DFT results

Calculations on Na2GeO3 (Cmc2_1) ((001) plane strained biaxially by +2.25%) with PBEsol yield a distance from O to its farthest first-shell neighbor of 1.836 Å and a (001) out-of-plane strain of -1.758 %.
Calculations on TlBiMo2O6 (Pmm2) ((100) plane strained biaxially by -1.5%) with r2SCAN+rVV10 yield a distance from O to its farthest first-shell neighbor of 2.203 Å and a (100) out-of-plane strain of 1.321 %.
With PBE, we obtain for NbRu3O8 (Cmmm) ((100) plane strained biaxially by -2%) a distance from O to its farthest first-shell neighbor of 2.070 Å and a (100) out-of-plane strain of 0.907 %.
Calculations on GeZr2O6 (C2) ([001] axis strained uniaxially by +1.5%) with PBE yield a distance from O to its farthest first-shell neighbor of 1.966 Å.
Calculations on HfZrSi2O8 (Amm2) (at 3 GPa) with PBE+D3(BJ) yield a distance from O to its farthest first-shell neighbor of 2.554 Å and a volumetric strain of -5.402 %.
Calculations on TiV3O8 (P2/m) (at 10 GPa) with r2SCAN yield a distance from O to its farthest first-shell neighbor of 1.964 Å and a volumetric strain of -3.756 %.
Calculations on Nb3MoO8 (C222) (+0.75% uniaxial strain along [001]) with PBEsol yield a distance from O to its farthest first-shell neighbor of 2.171 Å and a mean transverse normal strain of -0.269 %.
Calculations on α-Bi2SeO5 ((100) plane strained biaxially by -1.5%) with r2SCAN+D3(BJ) yield a distance from O to its farthest first-shell neighbor of 2.430 Å and a (100) out-of-plane strain of 1.338 %.
Calculations on V2O5 (P-1) ((100) plane strained biaxially by +3%) with PBE+D3(BJ) yield a distance from O to its farthest first-shell neighbor of 2.046 Å and a (100) out-of-plane strain of -4.614 %.
Calculations on BaMgTe2O7 (Ama2) ([100] axis strained uniaxially by -3%) with r2SCAN yield a distance from O to its farthest first-shell neighbor of 2.028 Å and a mean transverse normal strain of 1.039 %.
With r2SCAN, we obtain for ordered Mg0.25Zn0.75O (Cc) ((001) plane strained biaxially by -3%) a distance from O to its farthest first-shell neighbor of 1.984 Å and a (001) out-of-plane strain of 3.379 %.
With r2SCAN, we obtain for Nb3VO8 (Cmmm) (-1% uniaxial strain along [010]) (remark: not the ground state) a distance from O to its farthest first-shell neighbor of 2.088 Å and a mean transverse normal strain of 0.201 %.